Q: What does PBEsol+D3(BJ) give for a neutral vacant phosphorus site (Va_P) (site 3 of 8) in ordered In0.75Ga0.25P in P3m1 (48-atom simulation cell, with respect to the elemental phases) (remark: doubtful: it includes the strain energy of another functional's geometry)?
A: The ΔE_f is 3.38 eV.

Task: estimate the GW (G₀W₀@PBE) result for ordered Al0.5Ga0.5InO3 in R3.
Answer: calculated band gap 3.78 eV

Q: What does DFT (PBEsol) give for phosphorus at the boron position (P_B) in dinickel boride in I4/mcm (on 1 of 8 sublattice sites)?
A: The near-Fermi-level density of states (DOS, window half-width ≈ 0.4 eV) is 0.632 states/eV per atom.

Task: estimate the PBE+D3 result for a sheet of In2SeS in R3m (2 layers).
Answer: conduction-band effective mass 0.19 m_e

Task: estimate the HSE06 hybrid DFT result for the cesium vanadium bromide CsVBr3 in P6_3/mmc (remark: not the ground state).
Answer: magnetization M 0.60 μB/atom

Q: What does PBE+D4 give for the (100) surface plane of copper indium fluoride CuInF4 in C2/m (slab thickness = 13.7 Å)?
A: The calculated band gap is 0.00 eV.

Q: What does DFT (PBE) give for a (10-10) film of VP (about 8 Å thick, with S for the outermost P)?
A: The near-Fermi-level density of states (DOS, window half-width ≈ 0.2 eV) is 0.915 states/eV per atom, the near-E_F spin polarization is 17.64 % and the largest atomic spin magnetic moment is 1.040 μ_B.

Task: estimate the DFT-LDA result for wurtzite magnesium monoxide(11-20) surface (slab thickness = 6.6 Å).
Answer: calculated band gap 2.83 eV
In the lab, bulk MgO (magnesia, Fm-3m) shows a band gap of 7.8 eV.

Q: What does DFT-LDA give for ordered W0.25Mo0.75N in P-3m1?
A: The near-Fermi-level density of states (DOS, window half-width ≈ 0.4 eV) is 0.417 states/eV per atom.

Task: estimate the revPBE+D3 result for ordered BeCd0.5Zn0.5Te0.5Se1.5 in Cm.
Answer: mean atomic volume 22.1 A^3/atom

Task: estimate the DFT (PBEsol) result for chalcopyrite magnesium silicon nitride(110) surface in I-42d (slab thickness = 6.5 Å).
Answer: surface energy 2.21 J/m²

Task: estimate the r2SCAN meta-GGA result for a neutral As vacancy (site 1 of 5) in Ga6As5Sb in P1 (24-atom cell).
Answer: average displacement of first-nearest-neighbor atoms away from the defect site -0.124 Å and maximum change in position of a host atom 0.523 Å